Calculated properties

1. alpha-Al2O3 (R-3c), F on O's site next to a vacancy of Al, charge 0, spin 1, about C1 symmetry: PBEsol on HSE06 geometries N↑ − N↓ summed over all Al atoms -0.01 electrons, N↑ − N↓ summed over all F atoms 0.00 electrons, N↑ − N↓ summed over all O atoms 2.01 electrons